Simulation summary

Compound; Space group; Case; Theory; Remark; Result
tungsten digermanide; I4/mmm, #139; Si_Ge defect, 1 of 18 replaced; GGA-PBEsol; -; density of states within about 0.4 eV of the Fermi energy 0.266 states/eV per atom
germanium(IV) nitride; P31c, #159; Ta_Ge defect (site 2 of 2), 1 of 12 replaced; rMS-RPBEl; doubtful: it includes the strain energy of another functional's geometry; substitution energy E_sub 0.13 eV